compound & symmetry & method & polycrystalline shear wave velocity [km s⁻¹] & Debye temperature (elastic) [K] \\
\hline
monoclinic GaCsSe$_2$ & C2/c & GGA-PBEsol & 1.236 & 127.5 \\
monoclinic Al$_2$AuPt$_3$Mg$_4$ & C2 & GGA-PBEsol & 2.316 & 296.6 \\